Calculated properties

## Ni4Sn3Sb in Pmm2, (001) surface plane, Sn termination above 2 Ni and Sb
r2SCAN results
work function: 4.43 eV

## RhSi3P3 in P21, (001) surface plane, P termination above SiP
r2SCAN results
empty surface states below conduction bottom: 0.17 eV
tensile surface stress averaged over directions: 1.4 N/m

## α-Mg3Bi2 in P-3m1, H at an interstitial site
HSE06 results
remark: further charges may be stable
transition level above valence band (+1/-1): 0.00 eV
transition level below conduction band (+1/-1): 0.24 eV

## AlN, H at an interstitial site
HSE06 results
remark: shallow levels aren't counted
highest stable charge: 1 e
lowest stable charge: -1 e

## ordered Ga1.75Al0.25O3 in P-1, Si replacing Al, growth conditions most conducive to defect formation
r2SCAN with HSE06 band edges results
formation energy with Fermi level in mid gap: -0.11 eV

## PbSnTe2 in P4/mmm, Pb monovacancy
r2SCAN+rVV10 with HSE06 band edges results
remark: Its formation energy is below zero at every Fermi level, so either the crystal takes up this defect in bulk, or a competing phase that would limit it isn't listed
transition level above valence band (0/-1): 0.00 eV
transition level below conduction band (0/-1): 0.28 eV
transition level above valence band (-1/-2): 0.00 eV
transition level below conduction band (-1/-2): 0.28 eV

## NaCaSiO3(OH) in P21, La replacing Ca
r2SCAN with HSE06 band edges results
remark: further charges may be stable
unpaired electrons (charge +1): 0.00
unpaired electrons (charge 0): 1

## TbTc2 in P63/mmc, (0001) surface plane, half a layer of Tc termination above Tb
r2SCAN results
outer atoms move out from slab middle (Tc): -0.45 Å